compound	space group	case	method	strain-induced change in total energy [meV/atom]	average in-plane stress (tensile positive) [GPa]
Cs$_2$TlBiBr$_6$	Fm-3m	-2.25% (001) biaxial strain	PBE	5.647	-0.942